Simulation summary

La-Zr-O-N glass (cation ratio La:Zr = 50:50, N/(N+O) = 0.25) was studied in DFT-r2SCAN (remark: a learned potential made the glass), where its static k value equals 27.8.